| formula | space group | case | functional | result |
|---|---|---|---|---|
| ordered Ge0.5Si0.5C | P-6m2 | -0.75% isotropic strain within the (0001) plane | PBE+D3(BJ) | mean atomic volume 14.3 Å³/atom |
| Zn10SSe8Te | Cm | - | PET-MAD-S 1.6 (machine-learned potential) | ΔH_f -0.85 eV/atom |
| Ti2N2O | Cmc2_1 | - | PBEsol | calculated density 2.863 g/cc; average distance from each atom to its closest neighbor 1.840 Å; cell length a 10.01 Å; lattice parameter b 5.978 Å; cell length c 5.421 Å; avg. NN distance at the Ti site (4 neighbors) 1.877 Å |
| TiZrHf2S8 | P2/m | - | PBE+D3(BJ) | bulk modulus 40 GPa |